Y2Co12Si7 (space group P-6) | r²SCAN | log moment slope with log volume 5.07 | hydrostatic bulk modulus 179 GPa
rhombohedral PbFeZr(PO4)3 (space group R3c, No. 161) | r²SCAN+U | quadrupole coupling size (Zr) 1.16 MHz | highest NQR line (Zr) 0.347 MHz | field gradient Vzz (P) -0.47 ×10²¹ V/m² | field gradient's asymmetry (P) 0.99